Computed values

Crystal & Case & Functional & Remark & Molecular adsorption energy (negative if bound) [eV] \\
\hline
amorphous HfO2 with 6.7 OH per nm² & HfCl4 adsorbed on a full inhibitor layer of trimethoxy(phenyl)silane (bound by SiPh(OMe)3 + H* → SiC8H11O2* + CH4O; 2.5 per nm²), less one molecule per cell,, 1.19 nm² cell & ωB97M-V//r²SCAN+rVV10 & not checked against measurements; includes a rearrangement of the surface; one patch of a glass that a learned potential made; the reference layer relaxed to a lower form & -2.80 \\
amorphous SiO₂ surface with an OH density of 4.1 nm⁻² & bis(cyclopentadienyl)dimethylhafnium adsorbed on a full inhibitor layer of bis(dimethylamino)dimethylsilane (bound by SiMe2(NMe2)2 + H* → SiC4H12N* + C2H7N; 2.1 per nm²), less one molecule per cell,, 1.45 nm² supercell & HSE06-D3(BJ)//r²SCAN+rVV10 & not checked against measurements; one patch of a glass that a learned potential made; the reference layer relaxed to a lower form; the slab has a lower form & -0.94 \\
clean Cu(111) & RuO4 adsorbed on a full inhibitor layer of diethyl sulfide (bound by Et2S → C4H9S* + ½ H2; 2.7 per nm²), less one molecule per cell,, 1.48 nm² supercell & optB88-vdW//r²SCAN+rVV10 & not checked against measurements & -3.11 \\
clean Pt(111) & HfCl4 adsorbed on a full inhibitor layer of acetic acid (bound by AcOH → C2H3O2* + ½ H2; 7.2 per nm²), less one molecule per cell,, 1.67 nm² supercell & optB88-vdW//r²SCAN+rVV10 & not checked against measurements & -1.07 \\